1. monoclinic HfO2 [P21/c], C on O's site next to Ti on Hf's site: r2SCAN meta-GGA metastable (5+/4+) transition level above the valence band 0.60 eV, metastable (4+/3+) transition level above the valence band 1.65 eV, metastable (3+/2+) triple donor level above the valence band 1.46 eV, metastable (2+/+) double donor level above the valence band 2.30 eV, metastable (+/0) donor level above the valence band 2.54 eV, metastable (0/-) acceptor level above the valence band 2.26 eV